[HSE06] NaCuClI (P3m1), neutral Na interstitial, 36-atom cell, from the pure elements (remark: doubtful: it includes the strain energy of another functional's geometry): formation energy = 1.13 eV
[HSE06] monoclinic Si8CGe7 (Pm), Al dopant on a Si site (site 3 of 8), 1 in 16: substitution energy = 0.91 eV
[LDA] rhombohedral Ge2Bi2Te5 (R3m), Sb dopant on a Bi site (site 2 of 2), 1 in 8: substitution energy = 0.17 eV
[optB88-vdW] delta′-Ti2N: density of states within about 0.4 eV of the Fermi level = 0.513 states/eV per atom
[LDA] NbNi2 (I4/mmm), neutral Ni vacancy, 27-atom cell: density of states within about 0.4 eV of the Fermi level = 0.680 states/eV per atom
[SG4] trigonal Rb2NaRhCl6 (P-3m1), (10-10) surface plane, 12.0 Å film: ionization potential = 5.03 eV
[PBEsol] cubic TiRhCoSn (F-43m) (remark: not the ground state): density of states within about 0.4 eV of the Fermi level = 0.734 states/eV per atom, spin polarisation near the Fermi level = -14.57 %, largest spin moment on one atom = 1.279 μB
[r2SCAN] L12 VRh3, (311) surface plane, 4.5 Å film: density of states within about 0.2 eV of the Fermi level = 0.768 states/eV per atom
[HSE06] Cs2AlHF4 (P4/mmm): density = 3.650 g/cm³, mean distance to the nearest neighbour = 2.129 Å, lattice constant a = 6.654 Å, lattice constant c = 3.800 Å, mean distance from F to its nearest neighbour = 1.796 Å, mean distance from H to its nearest neighbour = 1.900 Å
[r2SCAN] monoclinic Y8FeGa2 (C2/m), (110) surface plane, 9.5 Å film: mean distance to the nearest neighbour = 2.817 Å, distance between the film's outermost nuclei = 9.053 Å, shortest distance between two atoms = 2.584 Å
[BLYP] tetragonal MgYPt2 (P4/mmm), (110) surface plane, 9.8 Å film: density of states within about 0.2 eV of the Fermi level = 0.379 states/eV per atom
[r2SCAN+SOC] Hf2MoGa5 (I4/mmm): density of states within about 0.4 eV of the Fermi level = 0.457 states/eV per atom